Simulation summary

Q: What does r2SCAN on HSE06 geometries give for a complex of a Ti substitutional on Hf and a vacant O site (Ti(Hf)–Va(O)) in ferroelectric orthorhombic HfO2 (charge -1, spin 1/2, on the O site with 4 Hf at a mean 2.18 Å, about C1 symmetry, nucleus: Hf with 7 O at 2.03 to 2.25 Å, 3.91 Å from the atom with the most spin) (remark: hardly checked against measurements for such a metal; the electron may be partly the host's own; the isotropic part lacks core polarization)?
A: The isotropic ¹⁷⁷Hf hyperfine coupling a is 6.21 MHz and the axial ¹⁷⁷Hf hyperfine coupling b (A∥ = a + 2b) is 0.35 MHz.